Task: estimate the DFT-PBEsol result for a neutral N vacancy defect (next to 1 Cr, 4 Nb and 1 Ti) in Cr2Ti2NbN5 (I4mm, no. 107) (50 atoms/cell) (remark: not the ground state).
Answer: electronic DOS in a window of about ±0.4 eV centered on the Fermi energy 0.527 states/eV per atom, DOS spin polarization near EF 17.82 % and largest on-site spin moment 2.132 μ_B

Task: estimate the hybrid DFT (HSE06) result for SrMgSc2Au4 (R-3m, no. 166).
Answer: electronic DOS in a window of about ±0.4 eV centered on the Fermi energy 0.513 states/eV per atom

Task: estimate the HSE06+D3(BJ) result for a neutral Ru vacancy in Ru2Cl5I (Amm2) (32-atom cell).
Answer: electronic DOS in a window of about ±0.4 eV centered on the Fermi energy 0.420 states/eV per atom

Q: What does hybrid DFT (HSE06) give for a Hg-on-In substitution in Ni3Sn-type Ti3In (site fraction 1/6) (remark: doubtful: the average over energy may be far from the value at the Fermi level itself, and can even change the other way)?
A: The electronic DOS in a window of about ±0.4 eV centered on the Fermi energy is 0.745 states/eV per atom.

Q: What does hybrid DFT (HSE06) give for a Mn-on-Pt substitution in Pt2Si (I4/mmm, no. 139) (site fraction 1/16)?
A: The electronic DOS in a window of about ±0.4 eV centered on the Fermi energy is 0.145 states/eV per atom.

Task: estimate the hybrid DFT (HSE06) result for a neutral Sb-on-Hf antisite (4-fold site) in Hf5Sb3 (Fmmm) (32-atom cell).
Answer: electronic DOS in a window of about ±0.4 eV centered on the Fermi energy 0.337 states/eV per atom

Task: estimate the DFT (r2SCAN) result for a Hf-on-Mo substitution (site 2 of 2) in WMo4Rh5 (P4/mmm, no. 123) (Hf doping level: 12.5%).
Answer: electronic DOS in a window of about ±0.4 eV centered on the Fermi energy 0.646 states/eV per atom

Q: What does mBEEF give for a neutral Ni-on-Ag antisite (site 1 of 2) in PtNi2Ag3O6 (C2/m) (36-atom cell)?
A: The electronic DOS in a window of about ±0.4 eV centered on the Fermi energy is 0.314 states/eV per atom, the DOS spin polarization near EF is 70.46 %, the net magnetic moment of the simulation cell (spin only) is 9.726 μ_B and the largest on-site spin moment is 1.496 μ_B.

Q: What does r2SCAN+SOC give for YScAgCu (P4mm, no. 99)?
A: The electronic DOS in a window of about ±0.4 eV centered on the Fermi energy is 0.719 states/eV per atom.

Q: What does DFT (LDA) give for CrRh2Sn (P4/mmm, no. 123)?
A: The electronic DOS in a window of about ±0.4 eV centered on the Fermi energy is 0.844 states/eV per atom, the DOS spin polarization near EF is 54.70 % and the largest on-site spin moment is 3.022 μ_B.

Task: estimate the PBEsol+SOC result for a Sc-on-Y substitution in Y2Cu6Al (P-3m1, no. 164) (site fraction 1/6).
Answer: electronic DOS in a window of about ±0.4 eV centered on the Fermi energy 0.517 states/eV per atom

Q: What does r2SCAN+SOC give for MgHf2Zr (P4mm, no. 99)?
A: The electronic DOS in a window of about ±0.4 eV centered on the Fermi energy is 0.876 states/eV per atom.

Q: What does DFT (LDA) give for a neutral Ni-on-Sc antisite defect in Heusler ScNi2Ga (32 atoms/cell)?
A: The electronic DOS in a window of about ±0.4 eV centered on the Fermi energy is 0.665 states/eV per atom.

Task: estimate the hybrid DFT (HSE06) result for HfTa4VC4 (P2/m, no. 10).
Answer: electronic DOS in a window of about ±0.4 eV centered on the Fermi energy 0.254 states/eV per atom

Q: What does DFT-PBEsol give for a neutral Mn-on-Fe antisite defect in MnFeSi2 (P4/mmm, no. 123) (32 atoms/cell)?
A: The electronic DOS in a window of about ±0.4 eV centered on the Fermi energy is 0.737 states/eV per atom, the DOS spin polarization near EF is -8.53 %, the net magnetic moment of the simulation cell (spin only) is 2.001 μ_B and the largest on-site spin moment is 0.308 μ_B.

Q: What does DFT-PBEsol give for Zr3InC (Cmcm, no. 63)?
A: The electronic DOS in a window of about ±0.4 eV centered on the Fermi energy is 0.682 states/eV per atom.